| Compound | Space group | Method | Result |
|---|---|---|---|
| magnesium germanium diarsenide (MgGeAs₂) | I4̄2d, tetragonal | r2SCANh | ε∞ 9.30; lowest Γ-point optical vibrational wavenumber 79 cm^-1; maximum phonon frequency ω_max at Γ (with NAC) 328 cm^-1 |
| Dy2MgTiO6 | P21/c | DFT (r2SCAN) | ε∞ 4.49 |
| AuSrO₂ | C2/m, monoclinic | PBE0 | ε∞ 4.97; lowest Γ-point optical vibrational wavenumber 65 cm^-1; maximum phonon frequency ω_max at Γ (with NAC) 674 cm^-1 |
| SnLi₂TeO₆ | Pnn2, orthorhombic | HSEsol | ε∞ 3.38; lowest Γ-point optical vibrational wavenumber 76 cm^-1; maximum phonon frequency ω_max at Γ (with NAC) 824 cm^-1 |
| β-trilithium tantalate | C2/c, monoclinic | hybrid DFT (HSE06) | ε∞ 3.44; lowest Γ-point optical vibrational wavenumber 99 cm^-1; maximum phonon frequency ω_max at Γ (with NAC) 843 cm^-1 |
| lithium magnesium germanate (Li₂MgGeO₄) | Pmn2₁, orthorhombic | r2SCANh | ε∞ 2.73; lowest Γ-point optical vibrational wavenumber 126 cm^-1; maximum phonon frequency ω_max at Γ (with NAC) 844 cm^-1 |
| Gd3YO6 | Ia-3 | HSE06, on the structure from r2SCAN | ε∞ 3.68 |
| Cs2Th2S5 | Cmce | DFT (r2SCAN) | ε∞ 5.39 |